Simulation summary

| crystal | symmetry | system | functional | remark | result | experiment |
|---|---|---|---|---|---|---|
| intermetallic Pt₅Pd₃ | R3̄m | - | EAM (force field) | - | B0 278 GPa | - |
| BaCa2O3 | Immm | - | r²SCAN | - | average volume per atom 16.3 Å^3/atom | - |
| intermetallic Ti₄IrAg | P4/mmm | - | PBEsol+DMFT | - | largest lasting magnetic moment of any d shell in the paramagnetic regime 0.101 Bohr magnetons; largest instantaneous d-shell moment m_inst 1.678 Bohr magnetons; quasiparticle mass enhancement 1.140 | - |
| titanium palladium germanide TiPdGe | P6̄2m | - | rev-vdW-DF2 | - | lowest ω_opt(Γ) (< 0 if imaginary) 68.50 1/cm | - |
| intermetallic Mg₂AuAg | I4̄m2 | - | GGA-PBEsol | without LO-TO splitting | highest Γ-point phonon frequency 296 1/cm | - |
| hafnium zirconium oxide Hf₂Zr₂O | P3̄m1 | - | DFT-LDA | - | heat of formation -1.13 eV atom⁻¹ | - |
| Ti3Ru3BP2 | P-62m | on the lattice of Sc3Ru3BP2 | r²SCAN | - | mean nearest-neighbour distance 2.463 angstrom; ⟨d⟩ from the Ti site to its 11 NNs 2.759 angstrom | - |
| Rb₄SeTe | R3̄m | -1.2% biaxial strain in the (11-20) plane | HSE | - | theoretical smallest direct gap 2.676 eV; total energy per atom referenced to zero strain 0.976 meV per atom; direction-averaged in-plane stress σip (positive for tension) -0.275 GPa | - |
| barium strontium telluride BaSrTe₂ | R3m | - | DFT-LDA | doubtful: it includes the strain energy of another functional's geometry | energy difference ΔE with respect to the P4/mmm phase 37.73 meV per atom | - |
| CdAuCuGeS₃Te | P1 | at 4 GPa | HSE | doubtful: two programs disagree under PBEsol | lattice parameter b 5.655 angstrom | - |
| rubidium oxide Rb₂O | P3̄m1 | - | GGA-PBEsol | - | heat of formation -0.97 eV atom⁻¹ | Rb2O (Fm-3m): formation enthalpy -78.9 kcal/mol (marked doubtful in source) |
| Si₃C | R3̄m | - | DFT-LDA | - | DOS near EF (about ±0.2 eV) 0.184 states/eV per atom | - |
| nickel aluminum germanide NiAlGe | F4̄3m | at 12 GPa | N12 | - | lowest ω_opt(Γ) (< 0 if imaginary) 253.1 1/cm | - |
| MgSrAu2Zn2 | P-3m1 | - | r²SCAN | - | ρλ along the c-axis 26.44 10⁻¹⁶ Ω m² | - |
| Nb2V3Fe | R-3m | - | GGA-PBEsol | - | theoretical band gap 0.00 eV | - |
| strontium calcium magnesium antimonide Sr₂CaMg₆Sb₆ | P3̄1m | - | HSE | doubtful: it includes the strain energy of another functional's geometry | mixing energy relative to CaMg₂Sb₂ and SrMg₂Sb₂ in the P3̄m1 structure 3.248 meV per atom | - |
| Al8CoPtNi2 | C2/m | - | GGA-PBEsol | - | average volume per atom 13.6 Å^3/atom | - |
| Hg₂GeSnBi₄ | I4̄ | - | r²SCAN | - | average volume per atom 36.8 Å^3/atom | - |
| AuLa₂LiO₂Se₂ | P4̄m2 | +2.4% biaxial strain in the (001) plane, other dimensions held | r²SCAN | - | total energy per atom referenced to zero strain 12.54 meV per atom; direction-averaged in-plane stress σip (positive for tension) 4.087 GPa | - |
| intermetallic RuIr₅ | Cmmm | - | GGA-PBEsol | - | average volume per atom 13.9 Å^3/atom | - |
| tungsten molybdenum carbide WMo₂C₃ | Cm | - | r²SCAN+SOC | - | average volume per atom 10.4 Å^3/atom | - |
| AlB2N3 | Imm2 | -1% uniaxial strain along [010] | GGA-PBEsol | - | lowest ω_opt(Γ) (< 0 if imaginary) 347.7 1/cm; lattice thermal conductivity at room temperature, averaged over x, y and z 155.6 W/(m K); average lattice thermal conductivity of the isotopically pure crystal at room temperature 165.0 W/(m K) | - |
| magnesium rhodium germanide Mg₂Rh₂Ge | C2/m | - | N12 | - | average volume per atom 16.5 Å^3/atom | - |
| Ga3Al2AsSb4 | Imm2 | - | GGA-PBEsol | doubtful: the gap is so narrow that the bands may be inverted | electron band mass 0.03 m_e | - |